DFT results

We ran LAK on r2SCAN geometries on β-Ga2O3 (C2/m) with Ge on 2.5% of the Ga sites (9.5×10²⁰ cm⁻³) (periodic array of neutral dopants, site beside 4 O, at the undoped r2SCAN lattice, site symmetry m, no spin-orbit coupling) (remark: the same calculation in HSE06 missed its lab check; another form is close in energy, and other methods may prefer it) and found that its calculated change in the band gap (undoped host with as many electrons in jellium) is -0.005 eV, its rise of the absorption edge (undoped host with as many electrons in jellium) is 1.024 eV, its optical effective mass (undoped host with as many electrons in jellium) is 0.427 m_e and its unscreened plasma energy (undoped host with as many electrons in jellium) is 1.75 eV.

When an In atom (bonded to 5 O; 2.48 Å from the defect) at interstitial H (charge -1; as a hydroxyl; nearest metals In at 2.5 Å, In at 2.5 Å, In at 2.6 Å, In at 2.8 Å and In at 2.8 Å) in amorphous In2O3 is calculated with LAK on r2SCAN geometries (remark: such values missed their lab check, which had only other elements; a learned potential made the glass; it may ionize in a larger cell; metals trap two of the electrons, and in HSE06 such forms are almost never as stable as charge +1; includes a lasting rearrangement of the glass), the quadrupole coupling C_Q of ¹¹⁵In is 264 MHz.

When aluminum-site arsenic (As(Al)) in wurtzite aluminium nitride in P63mc, no. 186 (charge -3, spin 1/2, about C1 symmetry, nucleus: N with 4 Al at 1.81 to 2.04 Å, 2.42 Å from the atom with the most spin) is calculated with r2SCAN on HSE06 geometries (remark: this charge is never the stable one), the quadrupole coupling eQVzz/h of ¹⁴N is 0.31 MHz and the net spin on the atom (in its Voronoi cell) is 0.040 electrons.

We ran r2SCAN+rVV10 on the reaction [C2H3O2]* + HfCp2Cl2 → Cl* + [C2H3O2]Hf(C5H5)2Cl (HfCp2Cl2 = dichlorobis(cyclopentadienyl)hafnium) at a full inhibitor layer of acetic acid (bound by AcOH + NH2* → C2H3O2* + NH3; 4.3 per nm²) on NH2/NH-terminated amorphous Si3N4 (4.3 NH2/nm², 4.3 NH/nm²) (A = 1.16 nm² per cell) (remark: not checked against measurements; from a constrained structure, not a true saddle; its edge-sharing tetrahedra may be unusually reactive; one patch of a glass that a learned potential made; the slab has a lower form) and found that its transition-state energy (relative to the separated reactants) is 1.61 eV and its activation barrier (from the adsorbed state) is 2.53 eV.

We ran HSE06 on r2SCAN+rVV10 geometries on the Ruddlesden-Popper form of Sr5Ti4O13 ((001) film at +0.5% biaxial strain, space group Ccc2) (remark: not checked against measurements; its symmetry isn't settled) and found that its calculated band gap is 3.35 eV.

We ran RPBE-D3//r2SCAN+rVV10 on BMe3 adsorbed on amorphous Al2O3 with 7.2 OH per nm² (coverage 0.90 per nm², intact) (remark: not checked against measurements; one small patch, and a learned potential made the glass; the surface is metastable, as it has a lower form) and found that its adsorption energy (negative if bound) is -0.89 eV.

When an O atom (bonded to 3 Al at 1.74 to 1.87 Å; 5.4 Å into the amorphous Al2O3 from the interface) in a stack of Al2O3 on cation-terminated In0.5Ga0.5As(001) is calculated with HSE06 hybrid DFT (remark: one small model of the interface; the alloy is an ordered stand-in), the intrinsic-atomic-orbital (IAO) charge of O (ground state) is -0.90 e.

When the reaction RuH* + H* → Ru* + H2* on Ru/Si-terminated CsCl-type RuSi(110) is calculated with harmonic transition-state theory on rev-vdW-DF2 (remark: this method missed its lab check on barriers; a lower path, on which other bonds change too, may exist), the log10 of the forward rate constant in s⁻¹ (200 °C, per site at unit coverages) is -2.4, the log10 of the forward rate constant in s⁻¹ (300 °C, per site at unit coverages) is 0.2, the log10 of the forward rate constant in s⁻¹ (400 °C, per site at unit coverages) is 2.0 and the log10 of the backward rate constant in s⁻¹ (300 °C, per site at unit coverages) is 3.6.

We ran PBEsol on rescaled r2SCAN geometries on H bound to the Zr vacancy in ZrSi2 (zirconium disilicide) in Cmcm, no. 63 (1 Si and 1 Zr around the H atom, energy to form the vacancy counted, H2 gas as the H source, removed Zr placed in a pure Zr reservoir) (remark: not checked against measurements) and found that its solution energy (without zero-point energy) is 4.12 eV.

When missing oxygen atom in amorphous Ga-Zn oxide with an Ga-to-Zn atomic ratio of 1:5 (28 electron-trapping sites sampled, Fermi level at the CBM) is calculated with HISS (remark: a learned potential made the glass; not checked against measurements), the share of sites whose stable charge is 0 is 100 %.

We ran HSE06 hybrid DFT on an O vacancy near the interface of HfO2/SiO2 on Si(110) (0.6 Å into the amorphous SiO2 from interface 2, the first interface of SiO2 with HfO2, at a site bonded to 2 Hf + 1 Si) (remark: one site in one model; shallow levels aren't counted) and found that its stable charge with the Fermi level at the VBM of Si is 2 e and its stable charge with the Fermi level at the CBM of Si is 0.00 e.

When a boron substitutional on zinc in IGZO in R3m (ordered model, charge +1, no free-carrier scattering, 1e20 defects/cm³) is calculated with PBEsol (partly with r2SCAN force constants) + T-matrix and Boltzmann transport (remark: the same calculation in r2SCAN missed its lab check on dopants that give free carriers; the real, disordered material conducts heat much less well), the mean phonon-defect scattering rate from the mass change alone (0.5 THz) is 0.0038 ns⁻¹, the mean phonon-defect scattering rate from the mass change alone (1 THz) is 0.061 ns⁻¹, the mean phonon-defect scattering rate from the mass change alone (1.5 THz) is 0.30 ns⁻¹, the mean phonon-defect scattering rate from the mass change alone (2 THz) is 1.1 ns⁻¹, the mean phonon-defect scattering rate from the mass change alone (3 THz) is 12 ns⁻¹ and the mean phonon-defect scattering rate from the mass change alone (4 THz) is 25 ns⁻¹.

We ran HSE06 ΔSCF on r2SCAN+rVV10 geometries on a Ta atom (bonded to 5 O) of gaseous pentamethoxotantalum (Ta(OMe)5) (free molecule) (remark: its lab check passed, but lacked some of these elements; its calibration, in a metal, may not carry over; less sure for a transition metal in a compound) and found that its core-level Ta 4f7/2 binding energy (from the vacuum level, calibrated to one measured line) is 31.46 eV.

We ran r2SCAN+rVV10 on anatase TiO2 with 2 Dy for Ti and 1 O vacancy in 16 formula units (lowest arrangement found, stress-free, space group P1, the ideal anatase cell's axes a ≤ b) (remark: this method missed its lab check; the anatase cell is probably only metastable; functionals disagree on whether it's polar; the cell is polar, so this may be a frozen ferroelectric's response) and found that its soft-mode frequency along a is 244 cm-1, its soft-mode frequency along b is 256 cm-1, its soft-mode frequency along c is 311 cm-1, its soft-mode share of the ionic permittivity along a is 0.18, its soft-mode share of the ionic permittivity along b is 0.19 and its soft-mode share of the ionic permittivity along c is 0.09.

When an O vacancy (charge +1; the missing O was bonded to 3 In and 1 Zn; nearest metals Zn at 1.8 Å, In at 2.1 Å, In at 2.1 Å, In at 2.9 Å and In at 3.1 Å) in amorphous In-Zn oxide (In:Zn = 1:1) is calculated with HSE06 hybrid DFT (remark: not checked against measurements; a learned potential made the glass; it may ionize in a larger cell), the energy relative to the mean of the two neighbouring charge states (positive if this form is never stable) is 0.30 eV.

We ran GGA-PBEsol on the band of the symmetric C-H stretch of CH3 bonded to C (mixed with the antisymmetric C-H stretch of CH3 bonded to N; one mode per cell) at the reacting site after the step O-H* + O-Hf(NEtMe)3* → (O)2Hf(NEtMe)2* + HNEtMe (earlier: Hf(NEtMe)4 binds at O-H and loses NEtMe as HNEtMe) on amorphous SiO2 with a surface OH density of 4.1 nm⁻² (in-plane cell area of 1.5 nm²) (remark: not checked against measurements; one small patch, and a learned potential made the glass; the product may have lower forms) and found that its infrared intensity (per cell, field normal to the surface) is 7.8 km/mol.

We ran RPBE + dilute-defect thermodynamics on the nickel self-interstitial (Ni(i)) in Al3Ni5 in Cmmm, no. 65 (Ni-Ni split interstitial at Ni site, oriented near ⟨010⟩, cell with a < b) (remark: not checked against measurements) and found that its effective (Arrhenius) formation energy at 300 °C (stoichiometric crystal) is 3.35 eV, its effective (Arrhenius) formation energy at 300 °C (0.2 at.% excess Al) is 3.51 eV and its effective (Arrhenius) formation energy at 300 °C (0.2 at.% excess Ni) is 3.20 eV.

We ran r2SCAN meta-GGA on a substitutional selenium atom (Se(Si)) in c-elemental silicon (global-minimum configuration found for each charge state) and found that its relaxation volume (charge +2, Fermi level at the valence band top) is 6.0 Å³, its relaxation volume (charge +2, Fermi level at the conduction band bottom) is 0.3 Å³, its slope of the formation energy with tensile biaxial strain in the (001) plane (charge +2, Fermi level at the valence band top) is -46 meV/% and its slope of the formation energy with tensile strain under uniaxial stress along [110] (charge +2, Fermi level at the valence band top) is -21 meV/%.

When rutile-phase TiO2 containing 1 Al in place of Ti and 1 F in place of O per 8 formula units (epitaxial (110) film at a biaxial strain of +2%, most stable of the arrangements tested, P1 structure) is calculated with DFT-LDA (remark: not checked against measurements), the strain energy relative to the stress-free cell is 40.8 meV per formula unit and the mean in-plane stress (positive if tensile) is 9.5 GPa.

We ran rev-vdW-DF2 on the reaction Ru(MeCp)* → Ru* + (MeCp)* on Ru(0001) (remark: this method missed its lab check; DFT didn't follow the whole path) and found that its activation barrier from the adsorbed reactant is 0.76 eV.

When TaHCp2 adsorbed on N-terminated ε-TaN(10-11) is calculated with rev-vdW-DF2 (remark: a pose with a barely broken bond is lower; some starts fell apart, so it may be short-lived), the net Bader charge on the adsorbate is -0.58 e, the work function change on adsorption (one adsorbate per 1.96 nm²) is -0.51 eV and the highest harmonic wavenumber of the adsorbate is 3158 cm-1.

When sulfur in an interstitial position (S(i)) in NiSi (nickel monosilicide) in Pnma, no. 62 (S_Ni plus the kicked-out Ni atom, p_S2 = 1 bar, competing compounds not considered) is calculated with RPBE on rescaled r2SCAN geometries (remark: not checked against measurements), the log10 of the solubility in S atoms per host atom (100 °C) is -44.8, the log10 of the solubility in S atoms per host atom (400 °C) is -27.1 and the log10 of the solubility in S atoms per host atom (800 °C) is -18.9.

We ran r2SCAN with a full core hole on an O atom (neighbours Zn at 1.94 Å (which has 4 O), In at 2.13 Å (5 O), In at 2.27 Å (4 O), In at 2.38 Å (5 O); 3.78 Å from the defect) at an O vacancy (charge 0; the missing O was bonded to 2 In and 1 Ga; nearest metals In at 2.0 Å, In at 2.4 Å, Ga at 2.6 Å, Zn at 3.1 Å and In at 3.8 Å) in amorphous In-Ga-Zn-O (In:Ga:Zn = 1:1:2) (spectral broadening 1 eV, measured ZnO peak used as the energy calibration standard) (remark: such values missed their lab check; a learned potential made the glass) and found that its onset of the O K-edge absorption (where the cross-section reaches 0.25 Mb) is 531.21 eV, its centroid of the O K-edge absorption (over 528 to 548 eV) is 538.15 eV, its peak energy of the O K-edge absorption (1st of 4 peaks) is 532.6 eV, its peak energy of the O K-edge absorption (2nd of 4 peaks) is 534.6 eV, its peak energy of the O K-edge absorption (3rd of 4 peaks) is 537.5 eV and its peak energy of the O K-edge absorption (4th of 4 peaks) is 546.7 eV.

When Mo(PF3)3* on Mo(110) is calculated with r2SCAN+rVV10//rev-vdW-DF2 (remark: the same calculation in rev-vdW-DF2 missed its lab check), the formation energy (against Mo(s), HF(g), PH3(g) and H2(g)) is -8.39 eV.

We ran G0W0@r2SCAN + r2SCAN+rVV10 relaxation energies on molybdenum-site ruthenium (Ru(Mo)) in 2H-molybdenum(IV) sulfide in P63/mmc, no. 194 (remark: less sure for a partly filled d or f shell; not converged with the cell's size; not checked against measurements) and found that its transition level above valence band (+1/0) is 0.48 eV.

When the reaction TiI4* + SiI3* → TiI3* + SiI4* on Si-terminated C49-TiSi2(021) (axes a < c < b) is calculated with harmonic transition-state theory on r2SCAN+rVV10//rev-vdW-DF2 (remark: the same calculation in rev-vdW-DF2 missed its lab check on barriers; close to its periodic image, so may depend on the cell's size; further bonds break past the saddle), the log10 of the backward rate constant in s⁻¹ (300 °C, per site at unit coverages) is 13.1.

When the reaction Al* + 3 F* + 2 HCOOH(g) → Al vacancy + AlF(HCOO)2(g) + 2 HF(g) at a top Al atom (originally bonded to 5 F) on fivefold-coordinated site on the α-AlF3 (01-12) surface (surface area of 1.92 nm² per cell) is calculated with r2SCAN+rVV10 (remark: this method missed its lab check on which materials etch), the overall reaction energy per atom removed is 5.46 eV.

When Al(C2H5)Cl(ads) → Al(C2H5)(ads) + Cl(ads) on Al-terminated γ-TiAl(110) is calculated with r2SCAN+rVV10//rev-vdW-DF2 (remark: this method puts whole depositions too far uphill; the slab's lower magnetic state isn't used), the reaction energy (each species adsorbed separately) is 0.17 eV.

When the reaction RuCp2 → C10H9Ru* + H* (by C-H scission; RuCp2 = bis(cyclopentadienyl)ruthenium) at a full inhibitor layer of pyridine (bound by pyridine → C5H4N* + ½ H2; 4.7 per nm²) on Cu(111) (clean surface) (1.48 nm² supercell, gas pressure 10 Pa) is calculated with transition-state theory on rev-vdW-DF2//r2SCAN+rVV10 (remark: not checked against measurements; from a constrained structure, not a true saddle; the inhibitors move aside, over an unknown barrier; with estimated vibrations), the Arrhenius activation energy of the reaction from the adsorbed state (250 °C) is 4.57 eV, the log10 of the rate constant of the reaction from the adsorbed state in s⁻¹ (250 °C) is -31.3 and the log10 of the reaction probability per collision (250 °C) is -43.8.

We ran r2SCAN meta-GGA on w-Al0.75Sc0.25N:Y with Y at 8.33% of cation sites ((0001) layer, +2% biaxial strain, one quasi-random Al32Sc12Y4N48 structure, lowest polarization-inversion path found with no constraint on the path, 48 formula units) (remark: not checked against measurements) and found that its switching barrier is 52.3 meV per formula unit.

When a freestanding (111)-oriented monoclinic ZrO2 (P21/c) thin film with a thickness of 5 cation layers (surface loading of 6 H2O for every 49 Å² of each face) is calculated with r2SCAN+rVV10 (remark: not checked against measurements), the surface stress along the cell's 7.33 Å edge (positive if tensile) is -0.04 N/m, the surface stress perpendicular to the cell's 7.33 Å edge (positive if tensile) is -1.48 N/m and the magnitude of the shear surface stress along the cell's 7.33 Å edge is 1.10 N/m.

We ran ωB97M-V//ωB97X-D3(BJ) on gaseous SnMe3(NC4H8) (name: trimethyl(pyrrolidino)tin) (remark: not checked against measurements) and found that its vertical ionization energy is 7.56 eV and its adiabatic ionization energy is 6.76 eV.